DFT results

Q: What does CCSD(T)//ωB97X-D3(BJ) give for the gas-phase dissociation AlMe2(GeH3) → AlMe(GeH3) + CH3 (remark: not checked against measurements)?
A: The bond dissociation energy at 0 K is 3.47 eV.

Q: What does r²SCAN with HSE06 band edges give for a substitutional W impurity at the Al site in monoclinic YAl3N4 in Cm, no. 8 (ordered alloy, Wyckoff position 2a, coordinated by 4 N at an average distance of 1.96 Å) (remark: spin-orbit coupling matters here, and is left out; less sure for a partly filled d or f shell; the host's gap may be too narrow)?
A: The transition level above valence band (+2/+1) is 2.63 eV and the transition level below conduction band (+2/+1) is 1.08 eV.

Q: What does PBEsol (partly with r²SCAN force constants) + T-matrix and Boltzmann transport give for Ta on In's site in ZnInGaO4 in R3m (ordered model, charge +2, no free-carrier scattering, 1e20 defects/cm³) (remark: the same calculation in r2SCAN missed its lab check on dopants that give free carriers; the defect's scattering is probably a little low; the real, disordered material conducts heat much less well)?
A: The lattice thermal conductivity at 300 K (perpendicular to c) is 20.2 W/(m K) and the lattice thermal conductivity at 300 K (along c) is 16.1 W/(m K).

Q: What does RPBE//rev-vdW-DF2 give for CH3Cl adsorbed on Si-terminated Mo5Si3(110) (remark: the same calculation in rev-vdW-DF2 missed its lab check)?
A: The adsorption energy (negative if bound) is 0.29 eV and the formation energy (against CH4(g), HCl(g) and H2(g)) is 1.23 eV.

Task: estimate the rev-vdW-DF2 result for the surface reaction N(CH3)2(ads) + N2H4(ads) → HN(CH3)2(ads) + NH2NH(ads) on Mo(321) (remark: a much lower path may exist).
Answer: N-H distance in the transition state (breaking bond) 1.20 Å, N-H distance in the transition state (forming bond) 1.46 Å, magnitude of the transition state's imaginary frequency (rigid slab) 702 cm-1, net Bader charge on the adsorbate in the transition state -0.57 e and zero-point correction to the forward barrier -0.14 eV

Q: What does r²SCAN+rVV10 give for the band of the Si-H stretch of SiH2 bonded to C and Ge (2 modes per cell) at the reacting site after the step SiH3CH3(g) → SiH2CH3* + H* (at the two atoms of one dimer (bare Si and bare Ge)) on clean Si(001)-(2×1) surface (2.4 nm² surface cell) (remark: not checked against measurements; this method's intensities are noisy on Si and Ge, and weak ones by twofold or more; the product may have lower forms)?
A: The infrared intensity (per cell, field normal to the surface) is 28 km/mol.

Q: What does r²SCAN+rVV10 give for the reaction [C2H3O2]* + Ru(tmm)(CO)3 → [C2H3O2]Ru(tmm)(CO)2* + CO (Ru(tmm)(CO)3 = tricarbonyl(trimethylenemethane)ruthenium) at a full inhibitor layer of acetic acid (bound by AcOH + OH* → C2H3O2* + H2O; 5.4 per nm²), less one molecule per cell, on amorphous Al2O3 with 7.2 OH per nm² (1.11 nm² cell) (remark: an unconfirmed saddle; one patch of a glass that a learned potential made; the reference layer relaxed to a lower form; the slab has a lower form)?
A: The Bader charge of the reacting O atom at the transition state is -1.23 e, the Bader charge of the reacting Ru atom at the transition state is 0.91 e and the Bader charge of the reacting C atom at the transition state is 1.16 e.

Q: What does r²SCAN give for an In atom (bonded to 5 O at 2.09 to 2.23 Å) (the higher in coupling of 2 such) in amorphous indium gallium zinc oxide with an atomic ratio of In:Ga:Zn = 2:2:1 (pristine structure from quench run 5) (remark: such values missed their lab check, which had only other elements; a learned potential made the glass)?
A: The quadrupole coupling C_Q of ¹¹⁵In is 285 MHz and the field-gradient asymmetry η is 0.39.

Q: What does transition-state theory on r²SCAN+rVV10 with RPBE's prefactor give for a single Cu adatom on Co(0001) with Ta in a quarter of its top layer (remark: not checked against measurements; the added element's arrangement is assumed)?
A: The rate per path of hopping in the easiest direction (25 °C) is 9900 s⁻¹, the rate per path of hopping in the easiest direction (100 °C) is 460000 s⁻¹, the rate per path of hopping in the easiest direction (250 °C) is 3.7e+07 s⁻¹ and the rate per path of hopping in the easiest direction (400 °C) is 4.1e+08 s⁻¹.

Task: estimate the r²SCAN result for the hop of a single Ru impurity into an adjacent Au vacancy in cubic gold (Au) in Fm-3m, no. 225 (jump distance 2.92 Å, fractional displacement (0, 0.5, 0.5)) (remark: not checked against measurements; sensitive to the k-points; not relaxed in its magnetic state; may depend on the cell's size).
Answer: energy barrier 0.90 eV

Q: What does r²SCAN+rVV10 on rescaled rev-vdW-DF2 geometries give for substitutional Sn at the Ru site 2.2 Å below the Ru/Si-terminated (110) surface of CsCl-type RuSi (remark: the same calculation in rev-vdW-DF2 missed its lab check on pure metals; metastable, as a structure with a displaced host atom lies over 1 eV lower)?
A: The substitution energy (Sn taken from solid α-Sn, Ru returned to solid Ru) is 4.25 eV and the segregation energy (from the like site 4.2 Å deep, negative if this site is favored) is -1.16 eV.

Task: estimate the r²SCAN result for a recoiling O atom in HfO2 (monoclinic baddeleyite structure, axes a < b < c, β = 99°, bonded to 3 Hf, 192-atom cell at 0 K, kicked about 3° off the line of one of its bonds, towards that neighbour, 3° from pointing at a bonded neighbour, 68° from the c axis, on a line that passes 0.1 Å from the Hf atom 2.0 Å ahead, one trajectory after a recoil of 35.7 eV) (remark: not checked against measurements).
Answer: energy stored in the relaxed damage 4.88 eV

Q: What does r²SCAN+rVV10//rev-vdW-DF2 give for the reaction 13/15 Al3Ta(s) + TaCl5(g) → 14/15 Ta2Al(s) + 5/6 [AlCl3]2(g) (remark: this method missed its lab check, putting depositions too far uphill)?
A: The electronic reaction energy is -1.80 eV, the reaction free energy with each gas at 1 bar (200 °C) is -1.72 eV, the reaction free energy with each gas at 1 bar (300 °C) is -1.70 eV and the reaction free energy with each gas at 1 bar (400 °C) is -1.69 eV.

Task: estimate the r²SCAN on r²SCAN+rVV10 geometries result for a Cl atom (in Cl2HHfS; bonded to Hf; one of 2 alike) of the adsorbed product of the step O-HfCl3* + H2S → O-HfCl2(SH)* + HCl (earlier: HfCl4 binds at O-H and loses Cl as HCl) on hydroxylated α-cristobalite SiO2(101) (single silanols, 4.9 OH/nm²) (0.61 nm⁻² coverage) (remark: the product may have lower forms).
Answer: Bader charge of Cl (ground state) -0.59 e, Bader charge of Cl (with the core hole, counting its charge) 0.12 e, adsorbate's gain of Bader electrons with the core hole (which overstates the charge transfer) 0.15 and range of the initial-state Cl 2p3/2 shifts over the like atoms (highest less lowest) 0.28 eV

Q: What does r²SCAN+rVV10 give for the reaction Si-O + HF → Si-F + H-O of one molecule with one Si-O bond in low-k organosilicate glass (SiCOH) with a 1:1 CH3:Si ratio (Si22C22O33H66 supercell) (at one 1.63 Å bond selected for a low product energy, attacked Si coordinated by 3 O and 1 C, leaving O by 2 Si, Si–O–Si angle 135°) (remark: this method missed its lab check on reaction energies; the glass is a bond-switching model)?
A: The free energy of reaction (each gas at 1 bar, 25 °C) is -0.32 eV, the free energy of reaction (each gas at 1 bar, 400 °C) is 0.23 eV and the free energy of reaction (each gas at 1 bar, 900 °C) is 0.92 eV.

Task: estimate the ωB97X-D3(BJ) result for gaseous SF (name: sulfur monofluoride).
Answer: Hirshfeld charge on the S atom 0.09 e, Hirshfeld charge on the F atom -0.09 e, Hirshfeld spin population on the S atom 0.89 and Hirshfeld spin population on the F atom 0.12